{"compound": "Y4AuSeS2", "space_group": "P2/m", "method": "r²SCAN", "L* (CIELAB colour)": 71, "CIELAB a*": 1, "CIELAB yellow-blue coordinate b*": 8, "C* (CIELAB color)": 8}
{"compound": "C24H20N4", "space_group": "I-42m", "method": "r²SCAN+rVV10", "m* of holes parallel to the (001) plane [m_0]": 19}
{"compound": "magnesium hexafluorostannate", "space_group": "R-3", "method": "r²SCAN", "electron band mass [m_0]": 0.68}
{"compound": "tetragonal RbCrF3 perovskite", "space_group": "I4/mcm", "method": "r²SCAN+U", "energy above the convex hull [meV/atom]": 34, "density ρ [g/cc]": 4.21}
{"compound": "Sr2Ni9Ga", "space_group": "Cmmm", "method": "r²SCAN", "stiffness matrix element C44 [GPa]": 55.2, "stiffness matrix element C55 [GPa]": 75.0, "stiffness matrix element C66 [GPa]": 44.8}
{"compound": "SrPd2Ge", "space_group": "R-3m", "method": "r²SCAN", "occupation n_4d per Pd atom": 9.4, "centre of gravity of the occupied Pd 4d states with respect to the Fermi energy [eV]": -3.24, "occupation n_4s per Ge atom": 1.5, "centre of gravity of the occupied Ge 4s states with respect to the Fermi energy [eV]": -8.99, "occupation n_4p per Ge atom": 3.2, "centre of gravity of the occupied Ge 4p states with respect to the Fermi energy [eV]": -3.12}
{"compound": "Ba2InTiO6", "space_group": "Fm-3m", "method": "r²SCAN", "average Bader volume of Ba [Å^3]": 21.8, "average Bader volume of In [Å^3]": 11.0, "average Bader volume of Ti [Å^3]": 6.8, "average Bader volume of O [Å^3]": 13.1}
{"compound": "Pd5SiSb", "space_group": "P4/mmm", "method": "r²SCAN", "remark": "metallic, and in good metals electrons carry most of the heat", "K/μ": 3.20, "longitudinal speed of sound [km/s]": 4.81, "transverse elastic wave velocity v_t [km/s]": 2.26, "average sound velocity [km/s]": 2.54, "Θ_D [K]": 302, "minimum lattice thermal conductivity κ_min [W/mK]": 0.83}
{"compound": "BaCuSi2O6", "space_group": "I41/acd", "method": "r²SCAN", "energy separation to the next valence band of the same spin [eV]": 0.00}
{"compound": "Ti3Pd2Pt", "space_group": "P4/mmm", "method": "r²SCAN", "average Bader volume of Ti [Å^3]": 10.5, "average Bader volume of Pd [Å^3]": 20.0, "average Bader volume of Pt [Å^3]": 21.1}
{"compound": "SrLa2Cu2", "space_group": "P4/mbm", "method": "r²SCAN", "ħω_p [eV]": 2.79, "root-mean-square Fermi velocity [×10⁵ m/s]": 2.97, "ρ·λ [×10⁻¹⁶ Ω m²]": 20.2, "ω_p,min [eV]": 2.61, "ħω_p (max) [eV]": 3.11, "resistivity × MFP along the best axis [×10⁻¹⁶ Ω m²]": 15.1}
{"compound": "NiMn3O8", "space_group": "R-3m", "method": "r²SCAN+U+rVV10", "site-averaged Mn spin moment (incl. induced contributions) [Bohr magnetons]": 3}
{"compound": "FeAuBr4", "space_group": "P-42c", "method": "r²SCAN+U+rVV10 shifted to the HSE06 gap", "refractive index extrapolated to infinite wavelength": 2.26, "electronic contribution to the dielectric constant": 5.12, "index of refraction n for 589 nm light": 3.02, "zero-frequency electronic birefringence Δn(0)": 0.099, "optical birefringence at 589 nm": 0.388, "E_onset (direct absorption, α = 1/μm) [eV]": 2.17}
{"compound": "C3H6CdO6", "space_group": "C2/c", "method": "r²SCAN+rVV10", "H–O nearest-neighbor distance [Å]": 0.97, "H–C nearest-neighbor distance [Å]": 1.09, "C–O nearest-neighbor distance [Å]": 1.26, "Cd–O nearest-neighbor distance [Å]": 2.24}
{"compound": "C15H12BrN3O", "space_group": "P21", "method": "r²SCAN+rVV10", "V/N [Å^3/atom]": 10.1}
{"compound": "Sr3Sc2MoO9", "space_group": "C2/m", "method": "r²SCAN", "electron band mass [m_0]": 2.10}